Calculated properties

An N atom (in a molecule with no bond to the surface; bonded to 2 C and Si; accepting an H bond from O) of intact adsorbed SiMe3(NEt2) on amorphous SiO2 with a surface OH density of 4.1 nm⁻² (adsorbed at a surface density of 0.69 × 10¹⁴ per cm²) was studied in PBEsol ΔSCF on r2SCAN+rVV10 geometries (remark: not checked against measurements; one small patch, and a learned potential made the glass; the surface is metastable, as it has a lower form; at best metastable, as a reacted form is lower), where its core-level N 1s binding-energy shift (relative to N bonded to 2 C and Si in gaseous SiMe3(NEt2)) equals 0.89 eV.
An O-site vacancy paired with a N-for-O substitution in monoclinic hafnium oxide (charge -1, on the O site with 4 Hf at 2.14 to 2.25 Å, atom: N with 4 Hf at 2.08 to 2.19 Å and 2 O at 2.56 to 2.68 Å, part of the defect) was studied in PBEsol ΔSCF on r2SCAN geometries (remark: such values missed their lab check), where its core-level N 1s binding-energy shift (relative to N on O's site at charge -1) equals 0.06 eV.
Within HSE06 ΔSCF on r2SCAN geometries, a Ge-for-N substitution in beta-silicon nitride (charge +3, on the N site with 3 Si at 1.73 to 1.74 Å, atom: N with 4 Si at 1.85 to 1.87 Å, 4.5 Å from the defect) (remark: such values missed their lab check) is found to have a core-level N 1s binding-energy shift (relative to the same site in the perfect crystal) of 2.96 eV and a core-level N 1s binding-energy shift (relative to the mean over N's sites in the perfect crystal) of 3.06 eV.